DFT results

When a neutral O-site vacancy (V_O) (next to 1 Ga and 3 Zn) in IGZO (R3m) (28-atom cell, chemical potentials of the pure elements) is calculated with PBEsol, the formation energy is 4.4 eV.